First-principles data

Crystal	Method	Remark	Refractive index at a wavelength of 633 nm
amorphous Sn70Zn25Si5 oxide	r²SCAN with HSE06's shift	a learned potential made the glass	2.040
B₀.₃₆₂C₀.₆₃₈:H glass (31 at.% H, 2.473 g/cm3)	r²SCAN with HSE06's shift	a learned potential made the glass; this method failed a lab check: refractive index	2.692
amorphous Sn39Zn34Ga14Mg13 oxide	r²SCAN with HSE06's shift	a learned potential made the glass	2.002
indium zinc germanium oxide glass (Zn/(In+Zn+Ge) = 0.36, Ge/(In+Zn+Ge) = 0.08)	r²SCAN with HSE06's shift	a learned potential made the glass	2.114
IZO glass (In:Zn = 71:29)	r²SCAN with HSE06's shift	a learned potential made the glass	2.166
SiBLaON glass (24.7 at.% Si, 10.3 at.% B, 3 at.% La, 47.1 at.% O and 14.9 at.% N)	r²SCAN with HSE06's shift	a learned potential made the glass	1.660
gallium tin oxide glass (Ga₀.₈₉Sn₀.₁₁O₁.₅₅₅)	r²SCAN with HSE06's shift	a learned potential made the glass	1.919
tin gallium germanium oxide glass (Ga/(Sn+Ga+Ge) = 0.3, Ge/(Sn+Ga+Ge) = 0.09)	r²SCAN with HSE06's shift	a learned potential made the glass	2.022
amorphous In65Sn24Zn11 oxide	r²SCAN with HSE06's shift	a learned potential made the glass	2.136
indium tin zinc germanium oxide glass (Sn/(In+Sn+Zn+Ge) = 0.29, Zn/(In+Sn+Zn+Ge) = 0.21, Ge/(In+Sn+Zn+Ge) = 0.15)	r²SCAN with HSE06's shift	a learned potential made the glass	2.062
tin indium aluminum gallium oxide glass (In/(Sn+In+Al+Ga) = 0.28, Al/(Sn+In+Al+Ga) = 0.25, Ga/(Sn+In+Al+Ga) = 0.07)	r²SCAN with HSE06's shift	a learned potential made the glass	1.988
SiC₀.₅N₀.₄₂₃ glass (2.843 g/cm3)	r²SCAN with HSE06's shift	a learned potential made the glass; this method failed a lab check: refractive index	2.775
zinc silicon tin indium oxide glass (Si/(Zn+Si+Sn+In) = 0.2, Sn/(Zn+Si+Sn+In) = 0.12, In/(Zn+Si+Sn+In) = 0.1)	r²SCAN with HSE06's shift	a learned potential made the glass	1.887
tin gallium indium magnesium oxide glass (Ga/(Sn+Ga+In+Mg) = 0.23, In/(Sn+Ga+In+Mg) = 0.21, Mg/(Sn+Ga+In+Mg) = 0.17)	r²SCAN with HSE06's shift	a learned potential made the glass	1.994
B₀.₂₃₄C₀.₇₆₆:H glass (23 at.% H, 2.281 g/cm3)	r²SCAN with HSE06's shift	a learned potential made the glass; this method failed a lab check: refractive index	2.837
gallium zinc silicon indium oxide glass (Zn/(Ga+Zn+Si+In) = 0.19, Si/(Ga+Zn+Si+In) = 0.17, In/(Ga+Zn+Si+In) = 0.12)	r²SCAN with HSE06's shift	a learned potential made the glass	1.855
zinc indium aluminum oxide glass (In/(Zn+In+Al) = 0.22, Al/(Zn+In+Al) = 0.15)	r²SCAN with HSE06's shift	a learned potential made the glass	2.000
amorphous B41H23N21Si15 at 1.974 g/cm³	r²SCAN with HSE06's shift	a learned potential made the glass; this method failed a lab check: refractive index	2.410
indium germanium silicon tin oxide glass (Ge/(In+Ge+Si+Sn) = 0.24, Si/(In+Ge+Si+Sn) = 0.19, Sn/(In+Ge+Si+Sn) = 0.13)	r²SCAN with HSE06's shift	a learned potential made the glass	1.911
zinc indium aluminum oxide glass (In/(Zn+In+Al) = 0.31, Al/(Zn+In+Al) = 0.15)	r²SCAN with HSE06's shift	a learned potential made the glass	2.023
amorphous Zn51Si27Sn13In9 oxide	r²SCAN with HSE06's shift	a learned potential made the glass	1.846
tin indium gallium aluminum oxide glass (In/(Sn+In+Ga+Al) = 0.2, Ga/(Sn+In+Ga+Al) = 0.14, Al/(Sn+In+Ga+Al) = 0.09)	r²SCAN with HSE06's shift	a learned potential made the glass	2.042
tin gallium zirconium oxide glass (Ga/(Sn+Ga+Zr) = 0.29, Zr/(Sn+Ga+Zr) = 0.18)	r²SCAN with HSE06's shift	a learned potential made the glass	2.046
amorphous Zn70Al30 oxide	r²SCAN with HSE06's shift	a learned potential made the glass	1.881